Computed values

bare Cu(111) surface, reaction Al(iBu)3 → C12H26Al* + H* (by C-H scission; Al(iBu)3 = triisobutylaluminium) at a full inhibitor layer of aniline (bound by aniline → C6H6N* + ½ H2; 5.4 per nm²), surface cell area 1.48 nm², p = 10 Pa; transition-state theory on rev-vdW-DF2//r2SCAN+rVV10 (remark: not checked against measurements; a surface atom is drawn up, over an unknown barrier; an unconfirmed saddle; with estimated vibrations); Arrhenius activation energy of the reaction from the adsorbed state at 250 °C: 1.86 eV; log10(k/s⁻¹) from the adsorbed state at 250 °C: -4.6; log10 of the reaction probability at 250 °C: -19.1
α-cristobalite SiO2(101) with 4.9 NH2 per nm², reaction N-H* + MoOCl4 → N-MoOCl3* + HCl, 1.63 nm² cell; rev-vdW-DF2//r2SCAN+rVV10 (remark: not checked against measurements; the adsorbed by-product has given its proton to another atom; the slab has a lower form; the surface is metastable, as it has a lower form); reaction energy to the adsorbed products, relative to the separated reactants: -1.15 eV; gaseous product desorption energy: 0.92 eV
bare Ru(0001), reaction Ru(EtCp)2 → C14H17Ru* + H* (by C-H scission; Ru(EtCp)2 = bis(ethylcyclopentadienyl)ruthenium) at a full inhibitor layer of (dimethylamino)dimethyl(octyl)silane (bound by SiMe2(nOct)(NMe2) → SiC12H28N* + ½ H2; 1.9 per nm²), 1.57 nm² cell; r2SCAN+rVV10; net Bader charge of the reacting C atom at the TS: -0.26 e; net Bader charge of the reacting H atom at the TS: -0.02 e
amorphous Si3N4, surface groups: 4.3 NH2/nm² + 4.3 NH/nm², reaction C8H18O3P* + H* → C8H18 + HO3P* at a full inhibitor layer of octylphosphonic acid (bound by OctPO3H2 + NH2* → PC8H18O3* + NH3; 4.3 per nm²), A = 1.16 nm² per cell; transition-state theory on ωB97M-V//r2SCAN+rVV10 (remark: r2SCAN+rVV10 missed its lab check on layers' densities and losses; its edge-sharing tetrahedra may be unusually reactive; one patch of a glass that a learned potential made; the slab has a lower form); forward Arrhenius activation energy at 250 °C: 2.88 eV; log10 k_fwd (k_fwd in s⁻¹) at 250 °C: -14.1
hydroxylated (-111) surface of monoclinic ZrO2, with 4.5 bridging OH groups per nm², reaction [C2H5O]* + Ru(tmm)(CO)3 → [C2H5O]Ru(tmm)(CO)2* + CO (Ru(tmm)(CO)3 = tricarbonyl(trimethylenemethane)ruthenium) at a full inhibitor layer of ethanol (bound by EtOH + OH* → C2H5O* + H2O; 4.5 per nm²), surface cell area 1.33 nm², p = 10 Pa; transition-state theory on HSE06-D3(BJ)//r2SCAN+rVV10 (remark: not checked against measurements; an unconfirmed saddle; with estimated vibrations); Arrhenius activation energy of the reaction from the adsorbed state at 250 °C: 2.31 eV; log10(k/s⁻¹) from the adsorbed state at 250 °C: -9.2; decadic logarithm of the reverse reaction rate constant, k in s⁻¹, at 250 °C: 9.1; log10 of the reaction probability at 250 °C: -21.9
a-WO3 with 4.1 OH/nm² (W native oxide model), reaction O-[C6H11]* + Ru(EtCp)2 → O-Ru(EtCp)* + [C6H11]EtCp (Ru(EtCp)2 = bis(ethylcyclopentadienyl)ruthenium) at a full inhibitor layer of 3-hexyne (bound by hexyne + H* → C6H11*; 2.7 per nm²), less one molecule per cell,, A = 1.46 nm² per cell; r2SCAN+rVV10 (remark: not checked against measurements; from a constrained structure, not a true saddle; one patch of a glass that a learned potential made); apparent activation energy relative to the separated reactants: 4.24 eV; Ea from the adsorbed state: 5.19 eV
amorphous HfO2 with 6.7 OH/nm², reaction [C4H9S]* + Hf(NO3)4 → NO3* + [C4H9S]Hf(NO3)3 at a full inhibitor layer of butanethiol (bound by BuSH + OH* → C4H9S* + H2O; 3.3 per nm²), less one molecule per cell,, surface cell area 1.19 nm², p = 10 Pa; transition-state theory on r2SCAN+rVV10 (remark: not checked against measurements; no saddle was found; one patch of a glass that a learned potential made; the products lie above the transition state; with estimated vibrations); common logarithm of the net per-site reaction rate in s⁻¹ at 150 °C, competition from other reactions ignored: -9.5; common logarithm of the net per-site reaction rate in s⁻¹ at 250 °C, competition from other reactions ignored: -3.8; common logarithm of the net per-site reaction rate in s⁻¹ at 350 °C, competition from other reactions ignored: -1.6
amorphous Ta2O5 with 4.7 OH per nm², carrying the product of O-H* + Ru(acac)3 → O-Ru(acac)2* + Hacac, reaction Ru(acac)2* + H2 → RuH(acac)* + Hacac, surface cell area 1.27 nm², p = 10 Pa; transition-state theory on HSE06-D3(BJ)//r2SCAN+rVV10 (remark: not checked against measurements; a higher saddle may lie on the way; a structure isn't fully relaxed; an unconfirmed saddle; from a constrained structure, not a true saddle; one patch of a glass that a learned potential made; the slab has a lower form); log10 of the reaction probability at 250 °C: -9.6